According to DFT-PBEsol, the (101) facet of Na-Au compound Na2Au [No. 140] (6.6 Å film) has a ⟨dNN⟩ of 2.883 Å, a film thickness (nucleus to nucleus) of 5.280 Å and a closest atom–atom distance of 2.749 Å.

At the DFT-PBEsol level, the (11-20) facet of ordered InP0.5Sb0.5 [No. 166] (5.9 Å film) shows a ⟨dNN⟩ of 2.713 Å, a film thickness (nucleus to nucleus) of 4.114 Å and a closest atom–atom distance of 2.599 Å.

According to DFT-PBEsol, the (11-20) surface of Zn2SSe [P3m1] (7.8 Å film) has a ⟨dNN⟩ of 2.302 Å, a film thickness (nucleus to nucleus) of 6.392 Å and a closest atom–atom distance of 2.241 Å.

At the DFT-PBEsol level, the (010) facet of vanadium hafnium tantalum carbide (V2HfTa2C5) [No. 71] (4.4 Å film) shows a ⟨dNN⟩ of 2.090 Å, a film thickness (nucleus to nucleus) of 2.345 Å and a closest atom–atom distance of 2.029 Å.